Calculated properties

Crystal; Symmetry; System; Theory; Remark; Result
Ag3AsO4; P-43n; Zn substituting for Ag, 1 in 12; r2SCAN; -; "mean distance from the doped site to its 4 nearest neighbours 1.983 Å; change in volume per atom -0.897 %"
AgAlS₂; P3m1, trigonal; Bi replacing S (Bi_S) (4-fold site), x_Bi = 25%; r2SCAN; -; "mean distance from the doped site to its 4 nearest neighbours 2.956 Å; change in volume per atom 11.88 %"
ZnS; P3m1, trigonal; Se replacing Zn (Se_Zn) (site 1 of 8), 1 out of 24; r2SCAN; doubtful: a label or description may not fit the structure that was computed; mean distance from the doped site to its 4 nearest neighbours 2.637 Å
Ni3O4; I41/amd; B substituting for O, 1 in 16; PBEsol; doubtful: a label or description may not fit the structure that was computed; mean distance from the doped site to its 4 nearest neighbours 1.612 Å
H₆PNO₄; I-42d, tetragonal; Si replacing N (Si_N), 1 out of 4; r2SCAN; -; "mean distance from the doped site to its 4 nearest neighbours 1.474 Å; change in volume per atom 13.06 %"
keatite (SiO₂); -; Fe replacing Si (Fe_Si) (site 1 of 2), 1 out of 12; r2SCAN; -; mean distance from the doped site to its 4 nearest neighbours 1.760 Å
BaZn₃P₃; Pm-3n, cubic; In replacing Zn (In_Zn), 1 out of 12; r2SCAN; -; "mean distance from the doped site to its 4 nearest neighbours 2.525 Å; change in volume per atom 2.917 %"
thortveitite (Sc2Si2O7); C2/m; Se substituting for Si, 1 in 8; HSE06; -; "mean distance from the doped site to its 4 nearest neighbours 1.893 Å; change in volume per atom 1.875 %"